Simulation summary

- β-Li$_3$N (No. 194): r²SCAN+D3(BJ) theoretical minimum vertical band gap 2.778 eV
- zinc-blende GaSb (F-43m), -0.8% uniaxial strain along [001]: GW (G0W0@PBE) theoretical minimum vertical band gap 1.003 eV; vs experimental value: unstrained GaSb (F-43m): band gap = 0.73 eV (298 K)